DFT results

diamond cubic Si (Fd-3m, #227), pair made of a substitutional zinc atom and a chromium interstitial defect (Zn_Si–Cr_i), charge +1, spin 3/2, about C3v symmetry, nucleus: Zn with 4 Si at 2.28 to 2.55 Å and 1 Cr at 2.45 Å, part of the defect, 2.45 Å from the atom with the most spin | PBEsol on HSE06 geometries (remark: may be spin-contaminated; rough, as it's sensitive to the k-mesh; the isotropic part lacks core polarization) | isotropic hyperfine coupling constant of ⁶⁷Zn: 5.21 MHz | ⁶⁷Zn anisotropic hyperfine constant b (A∥ = a + 2b): 1.17 MHz